Simulation summary

The model's only N atom bonded to three Al and one Ga in the Al0.25Ga0.75N in a stack of slab of Al0.25Ga0.75N with Si3N4-covered polar faces was studied in PBEsol on HSE06 geometries (remark: atoms' shifts narrowly missed their lab check; one small model of the interface), where its initial-state N 1s binding-energy shift (relative to the mean line inside the Al0.25Ga0.75N) equals -0.42 eV.